DFT results

crystal  space group  functional  density [g/cm³]  mean distance to the nearest neighbour [Å]  lattice constant a [Å]  lattice constant b [Å]  lattice constant c [Å]  mean distance from the Cd site to its first shell of neighbours [Å]
AsCd3P  Cmme, no. 67  DFT-PBE  5.702  2.725  8.782  9.188  6.397  2.865